Calculated properties

compound & method & remark & reaction energy (each species adsorbed separately) [eV] \\
\hline
the reaction MoO(CH2CHCHCH2)* → Mo(CH2CHCHCH2)* + O* on Mo(110) & optB88-vdW//rev-vdW-DF2 & this method puts whole depositions too far uphill; close to its periodic image, so may depend on the cell's size & -0.03 \\
the reaction CH3NC(CH2)NCH3* + O* → CH3NC(CH2)NCH2* + OH* on Ru(10-11) & rev-vdW-DF2 & not checked against measurements & 0.38 \\